Simulation summary

Calculations on a neutral Rh vacancy (site 4 of 4) in Ru2Rh9Pt (P4/mmm) (48-atom cell) with vdW-DF2 yield a DOS near EF (about ±0.4 eV) of 1.281 states/eV per atom.
Calculations on substitutional zirconium on the hafnium site (site 2 of 3) in Hf3Ti4C2N5 (R3m) (Zr doping level: 11.1%) with PBEsol yield a DOS near EF (about ±0.4 eV) of 0.326 states/eV per atom.
Calculations on Mo substituting for Zr (8-fold site) in Zr5Si3N (P63/mcm) (1 in 20) with PBEsol yield a DOS near EF (about ±0.4 eV) of 0.398 states/eV per atom.
Calculations on substitutional antimony in rhombohedral bismuth (R-3m) (1-in-32 replacement) with r2SCAN (remark: doubtful) yield a DOS near EF (about ±0.4 eV) of 0.135 states/eV per atom.